{"compound": "BaMg2H6", "space_group": "P4/mmm", "method": "AM05+SOC", "lowest zone-center optical phonon frequency (negative if imaginary) [cm⁻¹]": 155.6}
{"compound": "ordered AuAlSe1.5Te0.5", "space_group": "C2", "system": "at 4 GPa", "method": "DFT (r2SCAN)", "lowest zone-center optical phonon frequency (negative if imaginary) [cm⁻¹]": 39.87, "average high-frequency dielectric constant": 9.042, "isotropically averaged refractive index n(λ → ∞)": 3.007}
{"compound": "ZrPd2P2", "space_group": "P-3m1", "method": "hybrid DFT (HSE06)", "lowest zone-center optical phonon frequency (negative if imaginary) [cm⁻¹]": 126.8}
{"compound": "VAlC2", "space_group": "P3m1", "method": "hybrid DFT (HSE06)", "remark": "doubtful: it relaxed to a cell whose proportions differ from the given one's by over 8%", "lowest zone-center optical phonon frequency (negative if imaginary) [cm⁻¹]": 248.3}
{"compound": "Ti4Fe", "space_group": "I4/m", "system": "+0.8% biaxial strain in the (001) plane", "method": "EAM (force field)", "lowest zone-center optical phonon frequency (negative if imaginary) [cm⁻¹]": 139.3}
{"compound": "K2TlVSe4", "space_group": "I-42m", "system": "+2% uniaxial strain along [001], other dimensions held", "method": "hybrid DFT (HSE06)", "lowest zone-center optical phonon frequency (negative if imaginary) [cm⁻¹]": 37.17}
{"compound": "ordered Cd0.6Zn0.4Se0.8Te0.2", "space_group": "Cm", "method": "Stillinger-Weber (force field)", "lowest zone-center optical phonon frequency (negative if imaginary) [cm⁻¹]": 58.22}
{"compound": "CoPt3Ni4", "space_group": "P4/mmm", "method": "MACE-MPA-0 (machine-learned potential)", "lowest zone-center optical phonon frequency (negative if imaginary) [cm⁻¹]": 56.85}
{"compound": "Be5Ti", "space_group": "P6/mmm", "method": "optPBE-vdW", "lowest zone-center optical phonon frequency (negative if imaginary) [cm⁻¹]": 275.6}
{"compound": "Y2Sc2AlN5", "space_group": "R3m", "system": "+1% uniaxial strain along [1-100]", "method": "hybrid DFT (HSE06)", "lowest zone-center optical phonon frequency (negative if imaginary) [cm⁻¹]": 103.7}
{"compound": "Cs2CaCd2Te4", "space_group": "C2/m", "method": "DFT-PBEsol", "lowest zone-center optical phonon frequency (negative if imaginary) [cm⁻¹]": 39.44, "average high-frequency dielectric constant": 6.210, "isotropically averaged refractive index n(λ → ∞)": 2.492}
{"compound": "LiO2Cl", "space_group": "Cmcm", "system": "at 3 GPa", "method": "rev-vdW-DF2", "remark": "doubtful: the differences between the cells may be largely numerical noise or rounding", "lowest zone-center optical phonon frequency (negative if imaginary) [cm⁻¹]": 37.22}
{"compound": "V7Ge", "space_group": "Pm-3", "method": "hybrid DFT (HSE06)", "lowest zone-center optical phonon frequency (negative if imaginary) [cm⁻¹]": 138.6}
{"compound": "HfWS2Te2", "space_group": "P3m1", "method": "rVV10", "lowest zone-center optical phonon frequency (negative if imaginary) [cm⁻¹]": 19.11}
{"compound": "ZnAlAsS", "space_group": "R3m", "system": "+1% biaxial strain in the (10-10) plane", "method": "DFT-PBEsol", "lowest zone-center optical phonon frequency (negative if imaginary) [cm⁻¹]": 69.81}
{"compound": "Nb4Mo3Ru", "space_group": "Pmmm", "method": "MACE-MPA-0 (machine-learned potential)", "lowest zone-center optical phonon frequency (negative if imaginary) [cm⁻¹]": 100.6}
{"compound": "rutile TiO2", "space_group": "P4_2/mnm", "method": "DFT (r2SCAN)", "remark": "doubtful", "lowest zone-center optical phonon frequency (negative if imaginary) [cm⁻¹]": 76.78}
{"compound": "Mg2GaSi", "space_group": "Amm2", "system": "-1.5% uniaxial strain along [100]", "method": "DFT-PBEsol", "lowest zone-center optical phonon frequency (negative if imaginary) [cm⁻¹]": 120.8}
{"compound": "Zr2MoAu", "space_group": "Fm-3m", "system": "+1% biaxial strain in the (001) plane", "method": "DFT-PBEsol", "lowest zone-center optical phonon frequency (negative if imaginary) [cm⁻¹]": 122.0}
{"compound": "ordered Cd0.5Zn0.5SnAs2", "space_group": "I-4", "system": "at 4.5 GPa", "method": "DFT (r2SCAN)", "lowest zone-center optical phonon frequency (negative if imaginary) [cm⁻¹]": 45.08}
{"compound": "B2 CoGa", "space_group": "Pm-3m", "system": "+2% uniaxial strain along [001], other dimensions held", "method": "DFT (r2SCAN)", "lowest zone-center optical phonon frequency (negative if imaginary) [cm⁻¹]": 233.2}
{"compound": "ordered In0.8Ga0.2P0.4Sb0.6", "space_group": "R3m", "system": "+2% biaxial strain in the (0001) plane, other dimensions held", "method": "DFT-PBEsol", "lowest zone-center optical phonon frequency (negative if imaginary) [cm⁻¹]": 27.92}
{"compound": "sinoite (Si2N2O)", "system": "-0.8% biaxial strain in the (100) plane", "method": "DFT (r2SCAN)", "lowest zone-center optical phonon frequency (negative if imaginary) [cm⁻¹]": 196.2, "mean κ_lat (T = 300 K) [W/(m·K)]": 96.38, "average lattice thermal conductivity of the isotopically pure crystal at 300 K [W/(m·K)]": 98.03}
{"compound": "Ti2WNi", "space_group": "P4/mmm", "method": "DFT (r2SCAN)", "lowest zone-center optical phonon frequency (negative if imaginary) [cm⁻¹]": 149.1}